crystal & symmetry & case & method & average electron effective mass [m_e] \\
\hline
C2 N2 S1 & Cmce, no. 64 & in the C2N2Se lattice & PBEsol & 1.57 \\
Tl2ZnF4 & I4/mmm & - & SG4 & 0.46 \\
Cr1 F6 Ga1 In1 & C2, no. 5 & - & LDA+U & 0.54 \\
Ba1 Ca1 H1 Sb1 & P6_3mc, no. 186 & - & HSE06 & 0.89 \\